Computed values

CrGaAl (P4₂/mmc) was studied in DFT (r2SCAN), where its DOS at the Fermi level equals 0.48 per eV per atom.
TiMoRh6 (P4/mmm) was studied in DFT (r2SCAN), where its DOS at the Fermi level equals 0.50 per eV per atom.
Within DFT (r2SCAN), TiCuAu (I4mm) is found to have a DOS at the Fermi level of 0.36 per eV per atom.
Cu₃NiSe₄ (P4̄3m) was studied in DFT (r2SCAN), where its DOS at the Fermi level equals 0.79 per eV per atom.
Sc₂FeNiC (P4/mmm) was studied in DFT (r2SCAN), where its DOS at the Fermi level equals 0.65 per eV per atom.
Within DFT (r2SCAN), Sr₃Pt₇Au₂ (R3̄m) is found to have a DOS at the Fermi level of 0.56 per eV per atom.
La₆GeP₂Se₃ (C2/m) was studied in r2SCAN+rVV10, where its DOS at the Fermi level equals 0.34 per eV per atom.
Sr₃Mg₇Zn₄ (C2/m) was studied in DFT (r2SCAN), where its DOS at the Fermi level equals 0.57 per eV per atom.